Computed values

LAK ΔSCF on r2SCAN geometries run on am-InGaZnO4, Zn atom (neighbours O at 1.87, 1.99, 2.06, 2.08 and 2.26 Å; nearest metal Ga at 2.90 Å), defect-free, quenched sample 5 (remark: not checked against measurements; a learned potential made the glass) finished: core-level Zn 2p binding-energy shift (relative to its element's mean in the defect-free film) = -0.37 eV